Calculated properties

compound  space group  theory  energy of mixing from La2Pd2O5 and Y2Pd2O5 in the P42/m structure [meV/atom]
monoclinic LaYPd2O5  No. 6  SCAN+rVV10  9.108